{"formula": "the reaction N2H4* → 2 NH2* on Mo(321) precovered with 1.2 PhEt per nm²", "case": "1.67 nm² cell, PhEt: ethylbenzene", "xc": "harmonic transition-state theory on RPBE//rev-vdW-DF2", "log₁₀ of the forward rate constant k_f (s⁻¹) at 200 °C": 12.9, "log₁₀ of the forward rate constant k_f (s⁻¹) at 300 °C": 13.0, "log₁₀ of the forward rate constant k_f (s⁻¹) at 400 °C": 13.1, "log10 of the reverse rate coefficient in s⁻¹ per surface site at 300 °C, for unit coverages of the reacting species": -20.9}
{"formula": "the reaction Ru(dmbd)(CO)3* → Ru(dmbd)(CO)2* + CO* on Al/Ru-terminated RuAl(110)", "case": "dmbd: 2,3-dimethylbutadiene", "xc": "harmonic transition-state theory on r2SCAN+rVV10//rev-vdW-DF2", "remark": "the same calculation in rev-vdW-DF2 missed its lab check on barriers; the slab's lower magnetic state isn't used", "log₁₀ of the forward rate constant k_f (s⁻¹) at 200 °C": 12.2, "log₁₀ of the forward rate constant k_f (s⁻¹) at 300 °C": 12.3, "log₁₀ of the forward rate constant k_f (s⁻¹) at 400 °C": 12.4, "log10 of the reverse rate coefficient in s⁻¹ per surface site at 300 °C, for unit coverages of the reacting species": -0.9, "log10 of the probability of reaction per surface impingement from the gas at 300 °C": 0.0}
{"formula": "reaction Ru(EtCp)(dmpd)* → Ru(dmpd)* + (EtCp)* on Ru(10-11)", "case": "dmpd: 2,4-dimethylpentadienyl", "xc": "harmonic transition-state theory on optB88-vdW//rev-vdW-DF2", "remark": "the same calculation in rev-vdW-DF2 missed its lab check on barriers; a lower path, on which other bonds change too, may exist; DFT didn't follow the whole path", "log₁₀ of the forward rate constant k_f (s⁻¹) at 200 °C": 0.3, "log₁₀ of the forward rate constant k_f (s⁻¹) at 300 °C": 2.6, "log₁₀ of the forward rate constant k_f (s⁻¹) at 400 °C": 4.3, "log10 of the reverse rate coefficient in s⁻¹ per surface site at 300 °C, for unit coverages of the reacting species": -25.9, "log10 of the probability of reaction per surface impingement from the gas at 300 °C": -0.1}
{"formula": "reaction AlH(N(CH3)2)2* → AlH(N(CH3)2)* + N(CH3)2* on Al/Cu-terminated θ-CuAl2(101)", "xc": "harmonic transition-state theory on rev-vdW-DF2", "remark": "this method missed its lab check on barriers", "log₁₀ of the forward rate constant k_f (s⁻¹) at 200 °C": 8.4, "log₁₀ of the forward rate constant k_f (s⁻¹) at 300 °C": 9.4, "log₁₀ of the forward rate constant k_f (s⁻¹) at 400 °C": 10.1, "log10 of the reverse rate coefficient in s⁻¹ per surface site at 300 °C, for unit coverages of the reacting species": 9.6, "log10 of the probability of reaction per surface impingement from the gas at 300 °C": 0.0}
{"formula": "SiHC(CH3)(NCH3)2(ads) → SiC(CH3)(NCH3)2(ads) + H(ads) on the Co(0001) surface", "xc": "harmonic transition-state theory on RPBE//rev-vdW-DF2", "log₁₀ of the forward rate constant k_f (s⁻¹) at 200 °C": 12.4, "log₁₀ of the forward rate constant k_f (s⁻¹) at 300 °C": 12.5, "log₁₀ of the forward rate constant k_f (s⁻¹) at 400 °C": 12.6, "log10 of the reverse rate coefficient in s⁻¹ per surface site at 300 °C, for unit coverages of the reacting species": 5.7}
{"formula": "SiH2(ads) → SiH(ads) + H(ads) on the Pt(111) surface", "xc": "harmonic transition-state theory on rev-vdW-DF2", "remark": "this method missed its lab check on barriers; the saddle is mainly another motion than the bond's breaking", "log₁₀ of the forward rate constant k_f (s⁻¹) at 200 °C": 12.5, "log₁₀ of the forward rate constant k_f (s⁻¹) at 300 °C": 12.5, "log₁₀ of the forward rate constant k_f (s⁻¹) at 400 °C": 12.5, "log10 of the reverse rate coefficient in s⁻¹ per surface site at 300 °C, for unit coverages of the reacting species": 4.8}
{"formula": "reaction SiH3Cl* → SiH2Cl* + H* on Si-terminated CoSi2(111) precovered with 1.8 PF3 per nm²", "case": "1.12 nm² cell", "xc": "harmonic transition-state theory on r2SCAN+rVV10//rev-vdW-DF2", "remark": "the same calculation in rev-vdW-DF2 missed its lab check on clean surfaces' barriers; the saddle is mainly another motion than the bond's breaking; DFT didn't follow the whole path", "log₁₀ of the forward rate constant k_f (s⁻¹) at 200 °C": 8.3, "log₁₀ of the forward rate constant k_f (s⁻¹) at 300 °C": 9.1, "log₁₀ of the forward rate constant k_f (s⁻¹) at 400 °C": 9.7, "log10 of the reverse rate coefficient in s⁻¹ per surface site at 300 °C, for unit coverages of the reacting species": -0.4}
{"formula": "the reaction AlH(dmap)* → AlH* + dmap* on Al-terminated Ni2Al3(10-11)", "case": "dmap: 1-dimethylamino-2-propoxide", "xc": "harmonic transition-state theory on r2SCAN+rVV10//rev-vdW-DF2", "remark": "the same calculation in rev-vdW-DF2 missed its lab check on barriers; DFT didn't follow the whole path", "log₁₀ of the forward rate constant k_f (s⁻¹) at 200 °C": 0.6, "log₁₀ of the forward rate constant k_f (s⁻¹) at 300 °C": 2.8, "log₁₀ of the forward rate constant k_f (s⁻¹) at 400 °C": 4.3, "log10 of the reverse rate coefficient in s⁻¹ per surface site at 300 °C, for unit coverages of the reacting species": 1.8}
{"formula": "the reaction IrO(cod)* → IrO* + cod* on Ir(100)", "case": "cod: 1,5-cyclooctadiene", "xc": "harmonic transition-state theory on RPBE//rev-vdW-DF2", "remark": "further bonds break past the saddle", "log₁₀ of the forward rate constant k_f (s⁻¹) at 200 °C": -12.1, "log₁₀ of the forward rate constant k_f (s⁻¹) at 300 °C": -7.6, "log₁₀ of the forward rate constant k_f (s⁻¹) at 400 °C": -4.3, "log10 of the reverse rate coefficient in s⁻¹ per surface site at 300 °C, for unit coverages of the reacting species": -13.2}
{"formula": "elementary step ScI3* → ScI2* + I* on Al3Sc(111) (Al/Sc termination, CH3 precoverage 8.6 nm⁻²)", "case": "1.16 nm² cell", "xc": "harmonic transition-state theory on RPBE//rev-vdW-DF2", "remark": "may be too fast, as any rise to the separated fragments isn't counted", "log₁₀ of the forward rate constant k_f (s⁻¹) at 200 °C": -11.7, "log₁₀ of the forward rate constant k_f (s⁻¹) at 300 °C": -7.5, "log₁₀ of the forward rate constant k_f (s⁻¹) at 400 °C": -4.5, "base-10 logarithm of the reaction probability per incident gas molecule at 300 °C, if not blocked by the layer": -21.5}
{"formula": "reaction Zr(CH3)2Cp2* + H* → Zr(CH3)Cp2* + CH4* on Al-terminated D023-ZrAl3(110)", "xc": "harmonic transition-state theory on r2SCAN+rVV10//rev-vdW-DF2", "remark": "the same calculation in rev-vdW-DF2 missed its lab check on barriers; the barrier may be far too high, as the path may not begin at the reactant's lowest pose", "log10 k_fwd (s⁻¹ per site, unit coverages) at 200 °C": 1.8, "log10 k_fwd (s⁻¹ per site, unit coverages) at 300 °C": 3.7, "log10 k_fwd (s⁻¹ per site, unit coverages) at 400 °C": 5.0, "log10 of the reverse rate coefficient in s⁻¹ per surface site at 300 °C, for unit coverages of the reacting species": -5.1}
{"formula": "reaction AlH3(N(CH3)3)* → AlH3* + N(CH3)3* on Al-terminated γ-TiAl(110) precovered with 3.7 N(CH3)2 per nm²", "case": "1.37 nm² cell", "xc": "harmonic transition-state theory on optB88-vdW//rev-vdW-DF2", "remark": "the same calculation in rev-vdW-DF2 missed its lab check on clean surfaces' barriers; the layer rearranges into a higher form than its reference, and a lower one may exist; an adsorbed state may be short-lived; the barrier may be far too high, as the path may not begin at the reactant's lowest pose; the barrier may be far too high, as the top wasn't joined to the reactant; no saddle, as the path falls straight to the products; may be too fast, as any rise to the separated fragments isn't counted", "log₁₀ of the forward rate constant k_f (s⁻¹) at 200 °C": 7.0, "log₁₀ of the forward rate constant k_f (s⁻¹) at 300 °C": 8.0, "log₁₀ of the forward rate constant k_f (s⁻¹) at 400 °C": 8.7}
{"formula": "the reaction Si2H6* → 2 SiH3* on Si-terminated HfSi(210) (axes b < c < a)", "xc": "harmonic transition-state theory on rev-vdW-DF2", "remark": "this method missed its lab check on barriers; an adsorbate has partly split", "log₁₀ of the forward rate constant k_f (s⁻¹) at 200 °C": 6.7, "log₁₀ of the forward rate constant k_f (s⁻¹) at 300 °C": 7.8, "log₁₀ of the forward rate constant k_f (s⁻¹) at 400 °C": 8.6}
{"formula": "MoO2I2* dissociation to MoOI2* and O* on Mo/Si-terminated t-MoSi2(110)", "xc": "harmonic transition-state theory on rev-vdW-DF2", "remark": "this method missed its lab check on barriers; it probably has a faster way to split; no saddle, as the path falls straight to the products", "log₁₀ of the forward rate constant k_f (s⁻¹) at 200 °C": 10.2, "log₁₀ of the forward rate constant k_f (s⁻¹) at 300 °C": 10.5, "log₁₀ of the forward rate constant k_f (s⁻¹) at 400 °C": 10.7, "log10 of the reverse rate coefficient in s⁻¹ per surface site at 300 °C, for unit coverages of the reacting species": 8.5, "log10 of the probability of reaction per surface impingement from the gas at 300 °C": 0.0}
{"formula": "CH2CF2(ads) → CHCF2(ads) + H(ads) on the Rh(100) surface", "xc": "harmonic transition-state theory on r2SCAN+rVV10//rev-vdW-DF2", "remark": "the same calculation in rev-vdW-DF2 missed its lab check on barriers", "log₁₀ of the forward rate constant k_f (s⁻¹) at 200 °C": 9.2, "log₁₀ of the forward rate constant k_f (s⁻¹) at 300 °C": 9.9, "log₁₀ of the forward rate constant k_f (s⁻¹) at 400 °C": 10.3, "log10 of the reverse rate coefficient in s⁻¹ per surface site at 300 °C, for unit coverages of the reacting species": 7.8, "log10 of the probability of reaction per surface impingement from the gas at 300 °C": 0.0}
{"formula": "SiCl2I2(ads) → SiClI2(ads) + Cl(ads) on Si-terminated Mo5Si3(110)", "xc": "harmonic transition-state theory on r2SCAN+rVV10//rev-vdW-DF2", "remark": "the same calculation in rev-vdW-DF2 missed its lab check on barriers; DFT didn't follow the whole path", "log₁₀ of the forward rate constant k_f (s⁻¹) at 200 °C": 11.7, "log₁₀ of the forward rate constant k_f (s⁻¹) at 300 °C": 11.9, "log₁₀ of the forward rate constant k_f (s⁻¹) at 400 °C": 12.0, "log10 of the reverse rate coefficient in s⁻¹ per surface site at 300 °C, for unit coverages of the reacting species": -2.3, "log10 of the probability of reaction per surface impingement from the gas at 300 °C": 0.0}
{"formula": "dissociation of adsorbed Si3H8 into SiH3SiHSiH3* and H* on the Ru/Si-terminated (110) surface of CsCl-type RuSi at an extra Si precoverage of 14.4 nm⁻²", "case": "0.97 nm² cell", "xc": "harmonic transition-state theory on RPBE//rev-vdW-DF2", "remark": "the surface itself rearranges; the reactant is unbound in this method, so this means little", "log₁₀ of the forward rate constant k_f (s⁻¹) at 200 °C": 5.8, "log₁₀ of the forward rate constant k_f (s⁻¹) at 300 °C": 6.9, "log₁₀ of the forward rate constant k_f (s⁻¹) at 400 °C": 7.7}
{"formula": "SiFI2(ads) → SiI2(ads) + F(ads) on Ti5Si3(0001) with mixed Si/Ti termination", "xc": "harmonic transition-state theory on RPBE//rev-vdW-DF2", "remark": "the program warned about an electronic state; the saddle has no imaginary mode on a rigid slab; the barrier may be too low, as DFT didn't follow the whole path", "log₁₀ of the forward rate constant k_f (s⁻¹) at 200 °C": 5.7, "log₁₀ of the forward rate constant k_f (s⁻¹) at 300 °C": 6.9, "log₁₀ of the forward rate constant k_f (s⁻¹) at 400 °C": 7.8, "log10 of the reverse rate coefficient in s⁻¹ per surface site at 300 °C, for unit coverages of the reacting species": -2.1}
{"formula": "the reaction TiCpCl3* → TiCl3* + (Cp)* on Al-terminated Al3Ti(110) precovered with 7.1 CH3 per nm²", "case": "1.4 nm² cell", "xc": "harmonic transition-state theory on RPBE//rev-vdW-DF2", "remark": "an adsorbed state may be short-lived; the layer has a lower arrangement that the search missed; the program warned about an electronic state; the layer rearranges into a lower form than its reference; the search may have missed a lower arrangement of the layer; the layer is metastable; only an estimate, as no saddle converged; may be too fast, as any rise to the separated fragments isn't counted; the reactant is unbound in this method, so this means little", "log₁₀ of the forward rate constant k_f (s⁻¹) at 200 °C": -40.8, "log₁₀ of the forward rate constant k_f (s⁻¹) at 300 °C": -31.3, "log₁₀ of the forward rate constant k_f (s⁻¹) at 400 °C": -24.7}
{"formula": "the reaction SiH2I2* → SiHI2* + H* on Si-terminated C54-TiSi2(111) precovered with 10.3 CH3 per nm²", "case": "1.36 nm² cell", "xc": "harmonic transition-state theory on RPBE//rev-vdW-DF2", "remark": "the surface itself rearranges; the layer rearranges into a lower form than its reference; the layer has a lower arrangement that the search missed; counts from the reactant's rearranged layer; may include a further rebuilding of the surface; the barrier may be too low, as DFT didn't follow the whole path; the reactant is unbound in this method, so this means little", "log₁₀ of the forward rate constant k_f (s⁻¹) at 200 °C": -7.1, "log₁₀ of the forward rate constant k_f (s⁻¹) at 300 °C": -3.7, "log₁₀ of the forward rate constant k_f (s⁻¹) at 400 °C": -1.3}
{"formula": "dissociation of adsorbed CoH(PF3)4 into adsorbed Co(PF3)4 and H on Co/Si-terminated CoSi(100) with 20.5 preadsorbed Co atoms per nm²", "case": "1.56 nm² cell", "xc": "harmonic transition-state theory on rev-vdW-DF2", "remark": "this method missed its lab check on clean surfaces' barriers; it may split as it lands; may be too fast, as any rise to the separated fragments isn't counted", "log₁₀ of the forward rate constant k_f (s⁻¹) at 200 °C": 10.4, "log₁₀ of the forward rate constant k_f (s⁻¹) at 300 °C": 10.8, "log₁₀ of the forward rate constant k_f (s⁻¹) at 400 °C": 11.2}
{"formula": "reaction Ni(dmap)2* → Ni(CH3N(CH3)CH2C(CH3)O)(dmap)* + H* on Ni/Si-terminated NiSi(111) precovered with 2.6 N(CH3)2 per nm²", "case": "1.54 nm² cell, dmap: 1-dimethylamino-2-propoxide", "xc": "harmonic transition-state theory on optB88-vdW//rev-vdW-DF2", "remark": "the same calculation in rev-vdW-DF2 missed its lab check on clean surfaces' barriers; the layer rearranges into a higher form than its reference, and a lower one may exist; a lower path, on which other bonds change too, may exist; may be too fast, as any rise to the separated fragments isn't counted", "log₁₀ of the forward rate constant k_f (s⁻¹) at 200 °C": -8.3, "log₁₀ of the forward rate constant k_f (s⁻¹) at 300 °C": -4.5, "log₁₀ of the forward rate constant k_f (s⁻¹) at 400 °C": -1.8}
{"formula": "CH2CNH(ads) → CH2CN(ads) + H(ads) on Al-terminated NiAl(100)", "xc": "harmonic transition-state theory on rev-vdW-DF2", "remark": "this method missed its lab check on barriers", "log₁₀ of the forward rate constant k_f (s⁻¹) at 200 °C": 0.7, "log₁₀ of the forward rate constant k_f (s⁻¹) at 300 °C": 2.9, "log₁₀ of the forward rate constant k_f (s⁻¹) at 400 °C": 4.5, "log10 of the reverse rate coefficient in s⁻¹ per surface site at 300 °C, for unit coverages of the reacting species": -0.3, "log10 of the probability of reaction per surface impingement from the gas at 300 °C": 0.0}
{"formula": "splitting of surface-bound SiH3N(CH3)2 into adsorbed SiH2N(CH3)2 and one hydrogen adatom on the silicon-terminated (10-12) face of TaSi2 precovered with 15.7 fluorine atoms per square nanometer", "case": "1.53 nm² cell", "xc": "harmonic transition-state theory on optB88-vdW//rev-vdW-DF2", "remark": "the same calculation in rev-vdW-DF2 missed its lab check on clean surfaces' barriers; the surface itself rearranges; the layer rearranges into a lower form than its reference; it may split as it lands; the layer has a lower arrangement that the search missed; the barrier may be too high, as the path starts above the reactants' lowest state; counts from the reactant's rearranged layer; the top may be too high, as its layer is in a higher form than the reactant's; the search may have missed a lower arrangement of the layer; may include a further rebuilding of the surface; may be too fast, as any rise to the separated fragments isn't counted", "log₁₀ of the forward rate constant k_f (s⁻¹) at 200 °C": 2.3, "log₁₀ of the forward rate constant k_f (s⁻¹) at 300 °C": 4.1, "log₁₀ of the forward rate constant k_f (s⁻¹) at 400 °C": 5.4}
{"formula": "conversion of Mo(NH2)I2* and H* to Mo(NH2)I* and HI* on the mixed Mo–N termination of β-Mo2N(001)", "xc": "harmonic transition-state theory on rev-vdW-DF2", "remark": "this method missed its lab check on barriers; the program warned about an electronic state; no saddle, and the path may rise further", "log10 k_fwd (s⁻¹ per site, unit coverages) at 200 °C": -7.2, "log10 k_fwd (s⁻¹ per site, unit coverages) at 300 °C": -3.5, "log10 k_fwd (s⁻¹ per site, unit coverages) at 400 °C": -1.0, "log10 of the reverse rate coefficient in s⁻¹ per surface site at 300 °C, for unit coverages of the reacting species": 12.1}